Within r2SCAN with half a core hole, an O atom (of a hydroxyl; neighbours Zn at 2.03 Å (which has 4 O), Zn at 2.09 Å (4 O), In at 2.15 Å (5 O); H at 0.980 Å; 0.98 Å from the defect) at interstitial H (charge +1; as a hydroxyl; nearest metals Zn at 2.4 Å, In at 2.5 Å, Zn at 2.8 Å, Zn at 2.9 Å and Ga at 3.2 Å) in amorphous InGaZnO4 of low density (4.75 g/cm³) (1 eV broadening, energy scale calibrated to ZnO's measured peak) (remark: not checked against measurements; a learned potential made the glass; includes a lasting rearrangement of the glass) is found to have an oxygen K-edge photoabsorption cross section at peak 1 of 2 of 0.80 Mb and a cross section at the 2nd of 2 maxima in the O K-edge NEXAFS of 1.54 Mb.